{"formula": "R-3m Ba2PCl(0001) on P-3m1 BaMg2Sb2(0001), fit 2", "xc": "r²SCAN+rVV10 with HSE06 band edges", "VBO (Ba₂PCl relative to BaMg₂Sb₂) [eV]": -0.174, "CBO (Ba₂PCl relative to BaMg₂Sb₂) [eV]": 0.475}